Compound  Symmetry  Case  Method  Remark  me* [mₑ]  experimental value
barium aluminum niobate  Fm-3m  +2% biaxial strain parallel to (111)  hybrid DFT (HSE06)  doubtful: the result may have an error that comes from the set-up or the analysis  1.02  -
CdPb5Se3Te3  P3m1  -4.5% biaxial (11-20) strain at constant perpendicular cell length  hybrid DFT (HSE06)  -  0.18  -
C6H2B2Cl2O4  P-1  under 4 GPa  r2SCAN+D4  -  1.31  -
C18H12N4  P-1  -  optB88-vdW  -  1.36  -
MgO3V  Cmcm  -  DFT (r2SCAN)  -  2.34  -
SrSbVO5  P-1  -  DFT (LDA)  -  2.28  -
C8H7BrO2  P-1  at 4 GPa  HSE06+D3(BJ)  doubtful: the cell isn't fully relaxed  5.43  -
CdCl6CsIn  P312  -  DFT (PBEsol)  -  0.64  -
ordered Mg0.75Hg0.25Se  Pmm2  -  HSEsol  -  0.18  -
ClF3PdRb2  Amm2  -  DFT (PBEsol)  doubtful  2.04  -
LiHfRhGe  F-43m  -  vdW-DF-C09  -  0.56  -
C20H28Br2O4  P2_1/c  under 2 GPa  SCAN+rVV10  doubtful  8.17  -
Ca3O14Sc3Sn2Ta  P321  under 3 GPa  DFT (PBEsol)  -  0.55  -
LaAsO4  I41/amd  -  DFT (r2SCAN)  -  0.57  -
Ba4Br10Ge  I4/m  -  hybrid DFT (HSE06)  -  1.46  -
C31H19N3  Cc  -0.5% biaxial strain parallel to (001)  rVV10  -  6.37  -
BaCu2O2  I4_1/amd  -  optB88-vdW  -  0.32  -
Br3Ge  R-3  -  HSE06+D3  -  1.29  -
C8H4N2S2  P2_1/c  under 6 GPa  PBEsol+D3(BJ)  -  3.74  -
KOTl  C2/m  -  mBJ  -  0.50  -
ClLuO4Sb2  P4/mmm  -  BLYP+U  -  0.30  -
3R-CCl2Lu2  -  -  TASK  -  0.52  -
Cs2YScO4  P-3m1  -  vdW-DF3-opt2  -  0.47  -
silicon carbide  P3m1  +2% uniaxial strain parallel to [1-100]  DFT (r2SCAN)  -  0.35  unstrained SiC (phase not stated): electron mass = 0.6 m_e